Simulation summary

| Compound | Symmetry | Functional | Result |
|---|---|---|---|
| Ti5Rh4In | P4/mmm | r²SCAN | mean Bader effective charge Q_B of Ti 1.33 e; mean Bader effective charge Q_B of Rh -1.45 e; mean Bader effective charge Q_B of In -0.83 e |
| In₂AgBa | Cmcm | r²SCAN | E_f -0.45 eV/atom |
| PuNaRbS₃ | P2₁/m | r²SCAN+rVV10 | magnetic moment on the plutonium atom 3.98 μ_B |
| C₇H₄Cl₅FOTi | P2₁/c | r²SCAN+rVV10 | 2p orbital population per O atom (occupied states) 4.6; DOS-weighted average of E − E_VBM over occupied O 2p states -4.65 eV; 3p orbital population per Cl atom (occupied states) 5.3; DOS-weighted average of E − E_VBM over occupied Cl 3p states -2.04 eV; 2p orbital population per F atom (occupied states) 5.3; DOS-weighted average of E − E_VBM over occupied F 2p states -5.34 eV |
| thallium chromate (Tl₂CrO₄) | C2/m | r²SCAN shifted to the HSE06 gap | n at 589 nm along the indicatrix axis 11° from the crystallographic c axis 2.33; refractive index for 589 nm light polarised at an angle of 34° to the a-axis 2.39; index of refraction along b at a wavelength of 589 nm 2.45 |
| C₁₂H₂₂N₆O₁₀ | P1̄ | r²SCAN+rVV10 | rigidity modulus 5.5 GPa; elastic modulus 14.6 GPa; Poisson's ratio σ 0.33; mass per unit volume 1.58 g/cc; hydrostatic bulk modulus 13.1 GPa; universal anisotropy index (5G_V/G_R + K_V/K_R − 6) 3.9 |
| Ga₂Zn₃Ag₂ | C2/m | r²SCAN | imaginary part of the interband dielectric function at 0.5 eV 106; imaginary part of the interband dielectric function at 0.75 eV 74; imaginary part of the interband dielectric function at 1 eV 51; imaginary part of the interband dielectric function at 1.25 eV 34; imaginary part of the interband dielectric function at 1.5 eV 27; imaginary part of the interband dielectric function at 2 eV 21 |
| Sr2NiAsN | P4/mmm | r²SCAN | mean atomic volume 21.0 A^3/atom |
| Cs3PaNp2S6 | C2/m | r²SCAN+rVV10 | Pa-site μ_spin magnitude (incl. SOC) 0.98 μ_B; Np-site μ_spin magnitude (incl. SOC) 3.55 μ_B |
| Ba2P2TeO9 | P-1 | r²SCAN | splitting of the top two valence bands 0.08 eV |
| ScCo₃Sr₆O₁₂ | P1 | r²SCAN+U | 3d orbital population per Co atom (occupied states) 7.1; DOS-weighted average of E − E_VBM over occupied Co 3d states -2.65 eV; 3d orbital population per Sc atom (occupied states) 1.3; DOS-weighted average of E − E_VBM over occupied Sc 3d states -2.47 eV; 2p orbital population per O atom (occupied states) 5.2; DOS-weighted average of E − E_VBM over occupied O 2p states -2.12 eV |
| PuK₂O₄ | I4/mmm | r²SCAN+U | magnetization M 0.00 μB/atom |